At the DFT (PBEsol) level, Ga₄AlN₂P₃ (R3m, No. 160) shows a bulk modulus of 103 GPa.
At the PET-MAD-S 1.6 (machine-learned potential) level, Ta₄NbMo₂ (Cmmm, No. 65) shows a bulk modulus of 189 GPa.